First-principles data

When electron transport in SSe7Zn8 [F-43m] is calculated with r2SCAN + spin-orbit coupling, the Seebeck coefficient at 600 K and a carrier concentration of 1e+18 cm⁻³ is -332 uV/K, the Seebeck coefficient at 600 K and a carrier concentration of 1e+19 cm⁻³ is -153 uV/K and the Seebeck coefficient at 600 K and a carrier concentration of 1e+20 cm⁻³ is -47 uV/K.
When electrons in BaBi2O6 [P-31m] is calculated with r2SCAN + spin-orbit coupling, the Seebeck coefficient at 600 K and a carrier concentration of 1e+18 cm⁻³ is -493 uV/K, the Seebeck coefficient at 600 K and a carrier concentration of 1e+19 cm⁻³ is -298 uV/K and the Seebeck coefficient at 600 K and a carrier concentration of 1e+20 cm⁻³ is -126 uV/K.